Si: silicon with 1 Au, 2 C and 2 H added, and 2 Si removed, structure fce483 | PBEsol | net change in energy since the start -3.53 eV